DFT results

glassy Sn₀.₇₂Si₀.₂₈O₂ | r2SCAN with HSE06's shift (remark: a learned potential made the glass) | optical constant n at 633 nm 1.862
glassy ZnO-SnO₂-SiO₂ (21 mol% SnO₂ and 17 mol% SiO₂, balance ZnO) | r2SCAN with HSE06's shift (remark: a learned potential made the glass) | optical constant n at 633 nm 1.926
glassy Si₄₂H₂₆N₂₂O₁₀ (2.131 g/cc) | r2SCAN with HSE06's shift (remark: a learned potential made the glass; this method failed a lab check: refractive index) | optical constant n at 633 nm 2.319
glassy In₂O₃-SiO₂-Ga₂O₃-SnO₂ (29.9 mol% In₂O₃, 19 mol% SnO₂ and 16.1 mol% Ga₂O₃, balance SiO₂) | r2SCAN with HSE06's shift (remark: a learned potential made the glass) | optical constant n at 633 nm 1.880
glassy Si₀.₅₄C₀.₁₅N₀.₃₁ (2.881 g/cc) | r2SCAN with HSE06's shift (remark: a learned potential made the glass; this method failed a lab check: refractive index) | optical constant n at 633 nm 2.690
glassy Ga₂O₃-SnO₂-ZnO (36.8 mol% ZnO and 22.7 mol% Ga₂O₃, balance SnO₂) | r2SCAN with HSE06's shift (remark: a learned potential made the glass) | optical constant n at 633 nm 2.009
amorphous In57Ga33Zn10 oxide | r2SCAN with HSE06's shift (remark: a learned potential made the glass) | optical constant n at 633 nm 2.053
glassy GeO₂-doped ZnO (22 mol% GeO₂) | r2SCAN with HSE06's shift (remark: a learned potential made the glass) | optical constant n at 633 nm 1.957
glassy Si₀.₃₃H₀.₃N₀.₂₉C₀.₀₈ (2.342 g/cc) | r2SCAN with HSE06's shift (remark: a learned potential made the glass; this method failed a lab check: refractive index) | optical constant n at 633 nm 1.998
glassy Si–H (60 at.% Si and 40 at.% H, 1.854 g/cc) | r2SCAN with HSE06's shift (remark: a learned potential made the glass; this method failed a lab check: refractive index) | optical constant n at 633 nm 3.195
glassy In₀.₈₄Zn₀.₁₆O₁.₄₂ | r2SCAN with HSE06's shift (remark: a learned potential made the glass) | optical constant n at 633 nm 2.167
glassy In₂O₃-GeO₂-SnO₂ (36.4 mol% GeO₂ and 23.8 mol% SnO₂, balance In₂O₃) | r2SCAN with HSE06's shift (remark: a learned potential made the glass) | optical constant n at 633 nm 2.020
glassy ZnO-HfO₂-MgO (25 mol% HfO₂ and 12 mol% MgO, balance ZnO) | r2SCAN with HSE06's shift (remark: a learned potential made the glass) | optical constant n at 633 nm 1.977
amorphous In38Sn36Ga18Al8 oxide | r2SCAN with HSE06's shift (remark: a learned potential made the glass) | optical constant n at 633 nm 2.039
glassy In₀.₆₂Zn₀.₃₈O₁.₃₁ | r2SCAN with HSE06's shift (remark: a learned potential made the glass) | optical constant n at 633 nm 2.139
glassy In₂O₃-MgO-GeO₂-ZnO (29.2 mol% MgO, 22.2 mol% GeO₂ and 9.7 mol% ZnO, balance In₂O₃) | r2SCAN with HSE06's shift (remark: a learned potential made the glass) | optical constant n at 633 nm 1.990